Computed values

The Pd_Mg defect in rock-salt magnesium oxide (charge +1, spin 1/2, about D4h symmetry, nucleus: O with 5 Mg at 2.05 to 2.11 Å and 1 Pd at 2.21 Å, 2.21 Å from the atom with the most spin, mean of 2 alike) was studied in DD-PBE0 on HSE06 geometries, where its isotropic ¹⁷O hyperfine coupling a equals -76.4 MHz, its axial ¹⁷O hyperfine coupling b (A∥ = a + 2b) equals -25.0 MHz, its quadrupole coupling eQVzz/h of ¹⁷O equals -2.75 MHz and its net spin on the atom (in its Voronoi cell) equals 0.143 electrons.

Within r2SCAN on HSE06 geometries, the Rh_Zn defect in wurtzite zinc oxide (space group P6_3mc) (charge +2, spin 1/2, about Cs symmetry, nucleus: O with 4 Zn at 1.94 to 1.98 Å, 4.95 Å from the atom with the most spin, mean of 2 alike) (remark: in a test radical the isotropic part was over 25% off the all-electron value) is found to have an isotropic ¹⁷O hyperfine coupling a of -4.20 MHz and an axial ¹⁷O hyperfine coupling b (A∥ = a + 2b) of -1.74 MHz.